At the RPBE on r2SCAN geometries level, Ti on the Ir site in IrO2 [P42/mnm, no. 136] (rich limits from the elemental reference phases or the onset of spontaneous vacancy formation, neglecting secondary compound phases) (remark: not checked against measurements) shows a dissolution energy of Ti from bulk Ti (Ir-rich) of -6.35 eV and a dissolution energy of Ti from bulk Ti (O-rich) of -8.18 eV.

At the PBEsol on r2SCAN geometries level, Re on Mo's site in MoSi2 [I4/mmm] (rich limits set by the pure elements or spontaneous vacancies, ignoring other compounds) (remark: not checked against measurements; may not be converged with the cell's size) shows a dissolution energy of Re from bulk Re (Mo-rich) of 0.36 eV and a dissolution energy of Re from bulk Re (Si-rich) of -1.45 eV.

At the PBEsol on r2SCAN geometries level, K on the Si site in IrSi [Pnma, no. 62] (remark: not checked against measurements; may not be converged with the cell's size) shows a heat of solution of potassium (references: bulk K and bulk Si) of 6.20 eV.

At the PBE0-D3(BJ) on r2SCAN+rVV10 geometries level, one He atom in a-Ta3N5 (min.-energy site, 1 cell, d(center–nearest atom) = 2.6 Å in pristine glass, min. contact d(He···N) = 2.61 Å) (remark: not checked against measurements; a learned potential made the glass) shows a dissolution energy (referenced to the free gas, negative if favorable) of 0.11 eV.

At the r2SCAN+rVV10 on r2SCAN geometries level, an extra Ni atom in amorphous La2O3 (charge +2, Fermi level at mid-gap, mean over cells' lowest sites) (remark: not checked against measurements; a learned potential made the glass; the glass settled further in some cells) shows a solution energy relative to bulk Ni of 0.52 eV and an insertion energy relative to an isolated Ni atom of -4.32 eV.

According to DFT-r2SCAN, interstitial Au in Ta4N5 [I4/m] (remark: not checked against measurements; a lower, disordered structure isn't counted) has a solution energy of Au relative to bulk Au of 6.15 eV.

According to DFT-r2SCAN, cobalt interstitial in amorphous Si4O5N2 (charge state +3, E_F at midgap, averaged over the lowest-energy site of each cell) (remark: not checked against measurements; a learned potential made the glass; charge or spin leaves the guest in some cells) has a solution energy relative to bulk Co of 6.97 eV and an insertion energy relative to an isolated Co atom of 2.34 eV.

At the RPBE on rescaled r2SCAN geometries level, Cl bound to the W vacancy in WN [Pm-3m, no. 221] (Cl in a W vacancy surrounded by 3 W and 7 N, N host atoms displaced from ideal sites, vacancy creation included, Cl supplied by HCl decomposition to H2, removed W to pure W) (remark: not checked against measurements) shows a solution energy without ZPE correction of 4.33 eV and a ZPE-corrected solution energy (ZPE from r2SCAN) of 4.35 eV.

At the PBEsol on r2SCAN geometries level, a substitutional Ir impurity in Nb [Im-3m, no. 229] (remark: not checked against measurements) shows a solution energy of Ir relative to bulk Ir of -1.78 eV.

According to RPBE on r2SCAN geometries, interstitial Sn in TaSi2 [P6222] (remark: not checked against measurements; it pushes an atom of Si off its site) has a solution energy of Sn relative to bulk Sn of 5.54 eV.

According to DFT-r2SCAN, Cd at an interstitial site in Mo2C [Pbcn, no. 60] (remark: not checked against measurements) has a solution energy of Cd relative to bulk Cd of 7.62 eV.

According to r2SCAN+rVV10 on r2SCAN geometries, tungsten interstitial in amorphous GeS2 (charge state +3, E_F at midgap, averaged over the lowest-energy site of each cell) (remark: not checked against measurements; a learned potential made the glass; charge or spin leaves the guest in some cells; the guest binds to a flaw of the glass in some cells) has a solution energy relative to bulk W of 2.60 eV and an insertion energy relative to an isolated W atom of -5.76 eV.

At the r2SCAN+rVV10 on rescaled r2SCAN geometries level, vacancy-trapped phosphorus in W [Pm-3n, no. 223] (lowest-energy W site, P with 10 W neighbours, energy includes creating the vacancy, P sourced from PH3 with H2 released) (remark: not checked against measurements) shows a solution energy without ZPE correction of 0.87 eV and a ZPE-corrected solution energy (ZPE from r2SCAN) of 0.68 eV.

At the optB86b-vdW on r2SCAN geometries level, Zr on Ta's site in Ta4N3 [I4/mmm] (vacancy-ordered rock-salt structure, the lowest of the inequivalent sites) (remark: not checked against measurements) shows a heat of solution of zirconium (references: bulk Zr and bulk Ta) of -1.32 eV.

At the PBE0-D3(BJ) on r2SCAN+rVV10 geometries level, one NH3 molecule in amorphous SiOₓ with x = 1.5 (modelled as Si44O66) (at one cell's lowest site, centred 2.2 Å from the nearest atom of the undisturbed glass, closest contact N to Si 1.96 Å) (remark: not checked against measurements; the glass is a bond-switching model) shows a dissolution energy (referenced to the free gas, negative if favorable) of -0.72 eV.

At the PBEsol on r2SCAN geometries level, Cu on the Si site in NiSi2 [Fm-3m, no. 225] (remark: not checked against measurements) shows a heat of solution of copper (references: bulk Cu and bulk Si) of -0.33 eV.